Within AM05, monoclinic Cu$_{2}$ZrSeS$_{2}$ (space group Cm) (remark: doubtful: it includes the strain energy of another functional's geometry) is found to have an energy of mixing from Cu2ZrS3 and Cu2ZrSe3 in the C2/m structure of -0.148 meV/atom.